ferroelectric orthorhombic HfO2, Ti_Hf–Zr_Hf complex, charge -2, spin 1, about C1 symmetry, nucleus: O with 3 Hf at 2.11 to 2.17 Å and 1 Ti at 2.19 Å, 2.19 Å from the atom with the most spin by r²SCAN on HSE06 geometries (remark: the electron may be partly the host's own; in a test radical the isotropic part was over 25% off the all-electron value) => ¹⁷O hyperfine coupling (A_xx + A_yy + A_zz)/3 0.41 MHz, ¹⁷O anisotropic hfi parameter (A∥ − a)/2 0.50 MHz
theta-Al2O3, Mg_Al–H_i complex, charge +1, spin 1/2, on the Al site with 6 O at a mean 1.93 Å, about C1 symmetry, nucleus: O with 2 Al at 1.73 Å and 1 Mg at 1.94 Å, 2.82 Å from the atom with the most spin by PBEsol on HSE06 geometries (remark: HSE06, which gave the structure, may spread the hole too far) => ¹⁷O hyperfine coupling (A_xx + A_yy + A_zz)/3 -2.85 MHz, ¹⁷O anisotropic hfi parameter (A∥ − a)/2 -7.37 MHz, ¹⁷O C_Q 2.54 MHz, ∫(ρ↑ − ρ↓) dV over the atom's Voronoi cell 0.047 electrons